reaction Ru(tmm)(CO)3* → Ru(CH2C(CH)CH2)(CO)3* + H* on Ru(0001) precovered with 7.5 H per nm², 1.59 nm² cell, tmm: trimethylenemethane by r2SCAN+rVV10//rev-vdW-DF2 (remark: the same calculation in rev-vdW-DF2 missed its lab check on clean surfaces' barriers; an adsorbed state may be short-lived) → activation energy from the adsorbed reactant 0.29 eV
model native oxide of Cu: Cu₂O(100), bridging OH coverage 5.6 per nm², reaction O-H* + HfCl4 → O-HfCl3* + HCl at a full inhibitor layer of aniline (bound by aniline + OH* → C6H6N* + H2O; 4.2 per nm²), supercell area of 1.43 nm² by rev-vdW-DF2//r2SCAN+rVV10 (remark: not checked against measurements) → transition-state level, with the zero of energy at the separated reactants 1.60 eV, ΔE‡ (from the adsorbed state) 1.94 eV, ΔE‡ shift of the TS level by the inhibitor (inhibited − uninhibited, best site on each) 2.11 eV, reaction energy from the separated reactants to the adsorbed products 1.45 eV, energy of the separated products relative to the separated reactants 1.07 eV
an isolated pair of neutral Cs and La atoms, lowest electronic state found by scalar-relativistic r2SCAN → energy difference ΔE between the second-lowest and lowest electronic configurations found at a separation of 2.8 Å 0.01 eV, energy difference ΔE between the second-lowest and lowest electronic configurations found at a separation of 3 Å 0.01 eV, energy difference ΔE between the second-lowest and lowest electronic configurations found at a separation of 3.25 Å 0.06 eV
bare W(110) surface, ZrCl4 adsorbed, lateral cell area 1.13 nm², under 10 Pa of gas by transition-state theory on rev-vdW-DF2//r2SCAN+rVV10 (remark: this method missed its lab check on desorption; the adsorbed molecule has a nearly broken bond) → log10 θ_mol,eq (fractional, non-reactive) at 250 °C 0.0